Computed values

When the Si_C defect near the SiO2/4H-SiC interface, polar-face model 3 (SiO2 on C-face 4H-SiC(000-1), interface 2, 0.5 Å deep in the 4H-SiC, site with 4 Si neighbours) is calculated with r²SCAN (remark: one site in one model; shallow levels aren't counted; includes a wider rearrangement of the stack), the stable charge state q at E_F = E_V (4H-SiC) is 1 e and the stable charge state for E_F at the 4H-SiC conduction band minimum is 0.00 e.